compound, system, functional, shortest bond length N-Ti [Å], longest bond length N-Ti [Å], bond length N-B (to the adsorbate) [Å]
pristine TiN(100), "surface N atom (bonded to 5 Ti, and to B of the adsorbate; 0.1 Å above the adsorbate-free surface's top heavy atom) beside intact adsorbed BF3, areal coverage of 0.86 per square nanometer", r²SCAN+rVV10, 2.21, 2.26, 1.53